First-principles data

## Si dangling bond backed by two Si and one O, with the dangling-bond Si swapped for Sb, near the HfO<sub>2</sub> interface on Si(001), interface 2 (lower Si(001) face in contact with HfO<sub>2</sub>), 0.6 Å into the Si
DFT-HSE06 results
remark: one site in one model; this method missed its lab check
isotropic Sb-121 hyperfine coupling of the atom with the most spin (charge state -1): -79.4 MHz